4H-SiC (space group P63mc), interstitial Ta, 4H polytype, charge +2, spin 1/2, about Cs symmetry, nucleus: Ta with 6 C at 2.03 to 2.50 Å and 5 Si at 2.26 to 2.51 Å, part of the defect and with the most spin | hybrid DFT (HSE06) (remark: transition-metal guests' couplings missed their lab check; much of the isotropic part may be the PAW potential's error; the PAW potential made test molecules' isotropic parts too large; the orbital term is left out, and may be large; the isotropic part lacks core polarization; in a test radical the isotropic part was over 25% off the all-electron value) | principal ¹⁸¹Ta hyperfine value (smallest in size): -139 MHz | principal ¹⁸¹Ta hyperfine value (middle in size): -143 MHz | principal ¹⁸¹Ta hyperfine value (largest in size): -243 MHz
ordered Hf₀.₅Zr₀.₅O₂ (space group Pc), defect pair of a Ta-for-Hf substitution and a Sc-for-Hf substitution, polar orthorhombic phase, Hf and Zr in alternate (001) planes, charge +1, spin 1/2, about C1 symmetry, nucleus: Ta with 7 O at 1.92 to 2.24 Å, part of the defect, 4.35 Å from the atom with the most spin | hybrid DFT (HSE06) (remark: transition-metal guests' couplings missed their lab check; the PAW potential made test molecules' isotropic parts too large; the isotropic part lacks core polarization; in a test radical the isotropic part was over 25% off the all-electron value) | principal ¹⁸¹Ta hyperfine value (smallest in size): 0.48 MHz | principal ¹⁸¹Ta hyperfine value (middle in size): 0.66 MHz | principal ¹⁸¹Ta hyperfine value (largest in size): 2.65 MHz